Simulation summary

At the DFT-PBEsol level, a substitutional Pb impurity at the Ti site (Pb_{Ti}) in AlB2-type TiB2 (5.56% Pb doping) shows an electronic density of states near the Fermi level (within about 0.4 eV) of 0.174 states/eV per atom.

At the DFT (r2SCAN) level, a substitutional Ni impurity at the Pt site (Ni_{Pt}) (site 1 of 2) in rhombohedral Co5 Pd1 Pt2 (space group #160) (25% Ni doping) shows an electronic density of states near the Fermi level (within about 0.4 eV) of 0.919 states/eV per atom, an electron spin polarization in an energy window around E_F of -68.93 %, a net spin magnetic moment per cell of 21.31 Bohr magnetons and a maximum site-projected spin moment of 2.105 Bohr magnetons.

At the r²SCAN+SOC level, Cd substituting for Mg (4-fold site) in Mg9Si5 (space group P63/m) (1 in 18) shows an electronic density of states near the Fermi level (within about 0.4 eV) of 0.069 states/eV per atom.

At the DFT (r2SCAN) level, a neutral Pd vacancy (next to 6 Pd and 8 Sc) in MgSc2Pd3 (space group P4/mmm) (24-atom cell) shows an electronic density of states near the Fermi level (within about 0.4 eV) of 0.555 states/eV per atom.

At the DFT (r2SCAN) level, a neutral Zr vacancy (V_{Zr}) in triclinic C3 Hf2 Zr2 (space group #2) (28-site supercell) shows an electronic density of states near the Fermi level (within about 0.4 eV) of 0.328 states/eV per atom.

According to HSE12s, Pb substituting for Al in Sr2PdZnAl6 (space group R-3) (1 in 24) has an electronic density of states near the Fermi level (within about 0.4 eV) of 0.264 states/eV per atom.

According to DFT (r2SCAN), Au substituting for Pd in V7Pd (space group I4/mmm) (1 in 4) has an electronic density of states near the Fermi level (within about 0.4 eV) of 1.002 states/eV per atom.

According to hybrid DFT (HSE06), a substitutional Nb impurity at the Mo site (Nb_{Mo}) (site 1 of 3) in monoclinic Mo3 N7 Ta1 W3 (space group #8) (on 1 of 9 sublattice sites) has an electronic density of states near the Fermi level (within about 0.4 eV) of 0.369 states/eV per atom.

According to DFT (r2SCAN), W substituting for Sn in Ta3Sn (space group Pm-3n) (1 in 8) has an electronic density of states near the Fermi level (within about 0.4 eV) of 0.868 states/eV per atom.

According to r²SCAN+D3(BJ), a neutral Sb vacancy (V_{Sb}) in tetragonal La4 Sb2 Sn1 (space group #122) (28-site supercell) has an electronic density of states near the Fermi level (within about 0.4 eV) of 0.951 states/eV per atom.

At the DFT (r2SCAN) level, Al substituting for Ge (4-fold site) in Y2Co4GaGe3 (space group C222) (1 in 9) shows an electronic density of states near the Fermi level (within about 0.4 eV) of 0.729 states/eV per atom.

At the TM level, hexagonal Ge3 La1 Pt6 Si1 (space group #187) shows an electronic density of states near the Fermi level (within about 0.4 eV) of 0.406 states/eV per atom.

At the DFT-PBEsol level, a substitutional Cl impurity at the vanadium site (Cl_{V}) (site 3 of 3) in monoclinic S8 V5 (space group #12) (on 1 of 10 sublattice sites) shows an electronic density of states near the Fermi level (within about 0.4 eV) of 0.616 states/eV per atom, an electron spin polarization in an energy window around E_F of 13.59 %, a net spin magnetic moment per cell of 5.249 Bohr magnetons and a maximum site-projected spin moment of 1.220 Bohr magnetons.

According to hybrid DFT (HSE06), Cr substituting for Co in CoSn2 (space group I4/mcm) (1 in 8) (remark: doubtful: the cells may be in different spin or electronic states, so their differences needn't come from the stated change) has an electronic density of states near the Fermi level (within about 0.4 eV) of 0.275 states/eV per atom.

At the DFT-PBEsol level, GaAlSb2 (space group C222) shows an electronic density of states near the Fermi level (within about 0.4 eV) of 0.363 states/eV per atom.

According to hybrid DFT (HSE06), a substitutional Sb impurity at the Sn site (Sb_{Sn}) in triclinic Hf1 Pt2 Se8 Sn1 (space group #2) (on 1 of 4 sublattice sites) has an electronic density of states near the Fermi level (within about 0.4 eV) of 0.139 states/eV per atom.